DFT results

When InBi2Te(210) (P4/mmm, No. 123) is calculated with r2SCAN+rVV10, the specific surface energy is 0.4 J m-2. When the (011) surface of SrGa2O4 (Ama2) is calculated with r²SCAN (remark: may be polar), the specific surface energy is 1.2 J m-2. When the (021) surface of ZrGe2 (Cmcm) is calculated with r²SCAN, the specific surface energy is 1.1 J m-2. We ran r²SCAN on Ca7Zr8Sn(BO3)16(01-12) (R-3, No. 148) and found that its specific surface energy is 0.8 J m-2. We ran r²SCAN on epsilon-niobium nitride(20-21) and found that its specific surface energy is 1.6 J m-2. When CuAl2-type Zr2Ni(110) (no spin) is calculated with r2SCAN+rVV10, the specific surface energy is 2.2 J m-2. We ran r²SCAN on rock salt manganese telluride(111) (remark: may be polar) and found that its specific surface energy is 1.2 J m-2. When Mg16Sn8Ge8AsP31(02-3) (P1, No. 1) is calculated with r²SCAN, the specific surface energy is 0.8 J m-2. When Co7PdSi16(110) (Fm-3m, No. 225) (no spin) is calculated with r²SCAN, the specific surface energy is 1.8 J m-2. When Zr5N2(111) (C2/c, No. 15) is calculated with PBEsol, the specific surface energy is 2.1 J m-2. We ran r²SCAN on Cu8In7VSe8S8(11-1) (C2, No. 5) and found that its specific surface energy is 0.5 J m-2. We ran r²SCAN on Ca2GaPN4(110) (I-4, No. 82) (remark: may be polar) and found that its specific surface energy is 1.6 J m-2. When AgCuZnSnTe4(100) (I-4, No. 82) is calculated with r2SCAN+rVV10, the specific surface energy is 0.6 J m-2. When ZnZr6N3(100) (P21/m, No. 11) is calculated with r²SCAN, the specific surface energy is 1.7 J m-2. When the (011) surface of NbVCo (Amm2) is calculated with r²SCAN, the specific surface energy is 2.7 J m-2. When the (0001) surface of O3-NaRhO2 (R-3m) is calculated with r²SCAN (remark: may be polar), the specific surface energy is 1.9 J m-2. We ran r²SCAN on TiNi15Si24(10-11) (P3m1, No. 156) (no spin) and found that its specific surface energy is 1.6 J m-2. When scandium oxide(10-14) (R-3c, No. 167) is calculated with r²SCAN, the specific surface energy is 1.7 J m-2. When Tb2Ni2Al(131) (Cmmm, No. 65) (no spin) is calculated with r²SCAN, the specific surface energy is 1.4 J m-2. When V3MoO6(10-14) (R3, No. 146) is calculated with r2SCAN+U+rVV10 (remark: may be polar), the specific surface energy is 2.0 J m-2. We ran r²SCAN on Ti5Sn2N3(01-15) (R-3m, No. 166) and found that its specific surface energy is 1.2 J m-2. When the (01-1) surface of K3BiO4 (P-1) is calculated with r²SCAN, the specific surface energy is 0.4 J m-2. When a (100) slab of kyawthuite (bismuth antimonate) (C2/c, No. 15) is calculated with r²SCAN, the specific surface energy is 0.7 J m-2. We ran r²SCAN on Y2HfN3(10-13) (P-3m1, No. 164) and found that its specific surface energy is 1.6 J m-2. We ran r²SCAN on the (10-12) surface of LiBaSb (P63/mmc) and found that its specific surface energy is 0.6 J m-2. When the (10-14) surface of Er2GaAl3 (R-3m) is calculated with r²SCAN, the specific surface energy is 1.4 J m-2. We ran r²SCAN on Zn17W18TcN36(11-1) (Cm, No. 8) (remark: perhaps lowered by a distortion) and found that its specific surface energy is 2.0 J m-2. When Zr6CO2(0001) (P-31m, No. 162) is calculated with r²SCAN, the specific surface energy is 1.6 J m-2. We ran r²SCAN on Mn17Fe12(211) (I-43m, No. 217) and found that its specific surface energy is 1.9 J m-2. When cubic perovskite potassium bismuthate(110) is calculated with r2SCAN+rVV10, the specific surface energy is 1.1 J m-2. When V20BeSi4C7(021) (Cmm2, No. 35) is calculated with r²SCAN, the specific surface energy is 3.1 J m-2. When La3PtSn(101) (Pnma, No. 62) is calculated with r2SCAN+rVV10, the specific surface energy is 1.1 J m-2.